N12 run on Ge6STe5 (P1), As substituting for Te (site 4 of 5), 1 in 10 finished: calculated energy gap between occupied and unoccupied states = 0.000 eV
HSE12s run on La6CSb2, (111) slab, slab thickness of about 12 Å, indexed in the ordered cell, La atoms nearest the surface replaced with Gd finished: calculated band gap = 0.00 eV
OFR2 run on inverse Heusler CoFe2Ge, Cu_Co center, Cu doping level: 12.5% finished: density of states within about 0.4 eV of the Fermi energy = 0.505 states/eV per atom, spin polarisation near the Fermi level = 1.76 %, M_tot per cell = 41.87 μ_B, largest atomic spin magnetic moment = 2.677 μ_B
HSE12s run on NiTi3 (Cmcm), (001) face, d_slab = 6.1 Å finished: calculated band gap = 0.00 eV
r²SCAN run on IrNa2O4 (C2/m), (001) face, d_slab = 15.7 Å finished: specific surface energy = 0.44 J/m2
HSE03 run on alpha-VSr2O4, Cl_O center (next to 1 V), sublattice concentration 1/20 finished: M_tot per cell = 6 μ_B, largest atomic spin magnetic moment = 1.045 μ_B
HSE06 run on Al2Se2Te (I41md) finished: volume per atom = 28.9 Å³ per atom
r²SCAN run on Ni4TiMg3 (P4/mmm), (110) face, d_slab = 8.4 Å finished: work function φ = 4.00 eV
N12-SX run on AlCuIrNb (F-43m), (110) face, d_slab = 6.5 Å (remark: doubtful) finished: work function φ = 4.41 eV
PBEsol run on Sr3AuIn3Ge2 (P-62m), (10-10) surface, 13.0 Å film finished: density of states within about 0.2 eV of the Fermi energy = 0.429 states/eV per atom
HSE06 run on GaCo2Y2 (Cmmm) finished: calculated band gap = 0.00 eV
r²SCAN run on Ag2Ba2SeTeF2 (P4mm), neutral Ag_Se center, 32-atom supercell (remark: doubtful) finished: M_tot per cell = 1 μ_B
r²SCAN run on Ga5Co8Fe3 (R-3m), neutral Vac_Fe center (site 1 of 2), 48-atom supercell finished: mean radial displacement of the defect's first coordination shell (positive outward) = -0.005 angstrom, greatest distance moved by any host atom = 0.025 angstrom
r²SCAN+D3(BJ) run on Mg2Zn2Se3Te (Cm) finished: calculated band gap = 2.11 eV
r²SCAN run on chalcopyrite SnZnAs2 (I-42d), vanadium replacing zinc, sublattice concentration 1/8 finished: M_tot per cell = 2.926 μ_B, largest atomic spin magnetic moment = 2.268 μ_B
HSE06 run on Au2Ga5 (C2/c), (001) surface, 9.8 Å film finished: work function φ = 4.24 eV